First-principles data

According to B2GP-PLYP-D3(BJ)//ωB97X-D3(BJ), the gas-phase dissociation GaMe(OEt) → GaMe + OEt (remark: not checked against measurements; a structure keeps a stray imaginary mode) has a ΔE_diss(0 K) of 2.37 eV.